Calculated properties

Compound	Theory	Remark	Result
melt-quenched amorphous 71Al2O3·29Sc2O3	r2SCAN with HSE06's shift	a learned potential made the glass	calculated Tauc bandgap Eg 5.88 eV; refractive index at 633 nm 1.801
amorphous Si84Zn16 oxide	r2SCAN with HSE06's shift	a learned potential made the glass	calculated Tauc bandgap Eg 5.59 eV; refractive index at 633 nm 1.510
melt-quenched amorphous 67Al2O3·33Lu2O3	r2SCAN+rVV10	a learned potential made the glass	mass density (ρ) 5.578 g/cm3; E 134 GPa; ⟨CN_cation⟩ 5.05; average distance between bonded atoms 1.985 Å; energy of formation ΔEf -3.41 eV/atom
melt-quenched amorphous 57.1TiO2·14.9Ta2O5·4.2Nb2O5·23.8TeO2	DFT-r2SCAN	a learned potential made the glass	low-frequency dielectric constant 24.3
melt-quenched amorphous 37.9Al2O3·35.9CaO·26.2SiO2	r2SCAN+rVV10	a learned potential made the glass	mass density (ρ) 2.897 g/cm3; E 96.5 GPa; ⟨CN_cation⟩ 4.73; average distance between bonded atoms 1.961 Å; energy of formation ΔEf -3.23 eV/atom
melt-quenched amorphous 66.7SiO2·19.3Al2O3·14B2O3	DFT-r2SCAN	a learned potential made the glass	low-frequency dielectric constant 4.63
melt-quenched amorphous Ge9As35S56	r2SCAN+rVV10	a learned potential made the glass	mass density (ρ) 3.134 g/cm3; E 15.2 GPa; mean coordination 2.53; average distance between bonded atoms 2.293 Å; energy of formation ΔEf -0.116 eV/atom
melt-quenched amorphous As40Sb23Se37	r2SCAN+rVV10	a learned potential made the glass	mass density (ρ) 5.030 g/cm3; E 22.4 GPa; mean coordination 2.69; average distance between bonded atoms 2.570 Å; energy of formation ΔEf -0.0271 eV/atom
amorphous Si43Al37Ca20 oxide	DFT-r2SCAN	a learned potential made the glass	low-frequency dielectric constant 7.51
melt-quenched amorphous As50Te42Se8	r2SCAN with HSE06's shift	a learned potential made the glass	refractive index at 1550 nm 4.249
melt-quenched amorphous Si45N55 (3.016 g/cm3)	r2SCAN+rVV10	a learned potential made the glass	E 260 GPa; mean coordination 3.48; average distance between bonded atoms 1.777 Å; energy of formation ΔEf -0.994 eV/atom; p -2.9 GPa
amorphous Nb54Ti46 oxide	DFT-r2SCAN	a learned potential made the glass	low-frequency dielectric constant 25.9
melt-quenched amorphous Al0.78Mg0.15Hf0.07O0.922N0.359	r2SCAN with HSE06's shift	a learned potential made the glass	calculated Tauc bandgap Eg 4.32 eV; refractive index at 633 nm 1.829
amorphous Ti72La28 oxide	DFT-r2SCAN	a learned potential made the glass	low-frequency dielectric constant 28.8
amorphous Ge22Ga12Sb12Se54	DFT-r2SCAN	a learned potential made the glass	low-frequency dielectric constant 18.4
melt-quenched amorphous Ge16Si23Sb10Te51	r2SCAN with HSE06's shift	a learned potential made the glass; this method failed a lab check: Tauc gap, between like materials	calculated Tauc bandgap Eg 0.769 eV
amorphous Al67La33 oxynitride with 38% N	r2SCAN+rVV10	a learned potential made the glass	mass density (ρ) 4.500 g/cm3; E 124 GPa; ⟨CN_cation⟩ 4.91; average distance between bonded atoms 2.142 Å; energy of formation ΔEf -2.60 eV/atom
amorphous Si46Se54	r2SCAN with HSE06's shift	a learned potential made the glass; this method failed a lab check: Tauc gap, between like materials	calculated Tauc bandgap Eg 2.11 eV
melt-quenched amorphous 38.9In2O3·52.8SnO2·8.3GeO2	r2SCAN with HSE06's shift	a learned potential made the glass	calculated Tauc bandgap Eg 2.20 eV; refractive index at 633 nm 2.086
melt-quenched amorphous Ge29Te37Se28S6	r2SCAN with HSE06's shift	a learned potential made the glass	refractive index at 1550 nm 3.365
amorphous Sb48In10Te27Se15	r2SCAN with HSE06's shift	a learned potential made the glass	refractive index at 1550 nm 5.159
melt-quenched amorphous As11Sb32Te57	r2SCAN with HSE06's shift	a learned potential made the glass; this method failed a lab check: Tauc gap, between like materials	calculated Tauc bandgap Eg 0.627 eV
amorphous In43Zn30Sn14Zr13 oxide	r2SCAN with HSE06's shift	a learned potential made the glass	refractive index at 633 nm 2.100
melt-quenched amorphous 83.7HfO2·16.3Al2O3	r2SCAN+rVV10	a learned potential made the glass	mass density (ρ) 8.180 g/cm3; E 171 GPa; ⟨CN_cation⟩ 6.07; average distance between bonded atoms 2.049 Å; energy of formation ΔEf -3.61 eV/atom
amorphous Al39La37Mg24 oxide	r2SCAN with HSE06's shift	a learned potential made the glass	calculated Tauc bandgap Eg 5.44 eV; refractive index at 633 nm 1.846
melt-quenched amorphous B18C59H23 (2.281 g/cm3)	r2SCAN+rVV10	a learned potential made the glass	E 280 GPa; mean coordination 3.67; average distance between bonded atoms 1.546 Å; energy of formation ΔEf 0.323 eV/atom; p 6.9 GPa
amorphous Si49Se51	DFT-r2SCAN	a learned potential made the glass	low-frequency dielectric constant 7.90
melt-quenched amorphous 83SnO2·9.9In2O3·7Al2O3	DFT-r2SCAN	a learned potential made the glass	low-frequency dielectric constant 13.8
melt-quenched amorphous Ge11.5As24Sb10Te42S12.5	r2SCAN+D3	a learned potential made the glass	per-atom formation energy 0.0149 eV/atom
melt-quenched amorphous 72SnO2·18WO3·10SiO2	DFT-r2SCAN	a learned potential made the glass	low-frequency dielectric constant 12.2
melt-quenched amorphous 46Al2O3·54HfO2	r2SCAN with HSE06's shift	a learned potential made the glass	calculated Tauc bandgap Eg 5.88 eV; refractive index at 633 nm 1.843
melt-quenched amorphous 65TiO2·35HfO2	r2SCAN+rVV10	a learned potential made the glass	mass density (ρ) 6.007 g/cm3; E 128 GPa; ⟨CN_cation⟩ 5.90; average distance between bonded atoms 2.003 Å; energy of formation ΔEf -3.44 eV/atom